Calculated properties

In₆Ag₃Ba₂(10-10) [No. 189], 22.3 Å thick by DFT-r2SCAN => vacuum work function 3.05 eV
Zr₄GeC₂As(11-20) [No. 187], 6.7 Å thick by DFT-r2SCAN => vacuum work function 3.22 eV
V5MoMn4 [P4/mmm], (101) surface, 8.5 Å film by DFT-PBEsol => vacuum work function 4.11 eV
Sn₄Ti₆Hf(10-11) [No. 166], 14.3 Å thick by DFT-HSE06 => vacuum work function 3.76 eV
MoSnSe₄, Cl_{Se} (next to 2 Mo and 1 Sn) in a sheet, 1 of 24 replaced by DFT-HSE06 (remark: doubtful) => vacuum work function 5.71 eV
Ru₃Cr(0001) [No. 194], 4.2 Å thick by MGGAC => vacuum work function 4.96 eV
ZnTi₅Sb₂(100) [No. 140], 10.4 Å thick by SOGGA => vacuum work function 4.19 eV
Sc₄AsTe₄(010) [No. 12], 4.0 Å thick by DFT-r2SCAN => vacuum work function 4.13 eV
Nb2TiSe6 [C2/m], sheet, 2 layers by r2SCAN+D3(BJ) => vacuum work function 5.18 eV
NiZrSi₂(001) [No. 63], 5.7 Å thick by DFT-HSE06 => vacuum work function 4.53 eV
Pd₂SrSi₂, slab cut parallel to the (100) plane, t ≈ 8 Å, outermost Pd atoms replaced with Pt by TM => vacuum work function 3.83 eV
Sn₄Ir₃(10-11) [No. 166], 3.6 Å thick by HISS => vacuum work function 4.29 eV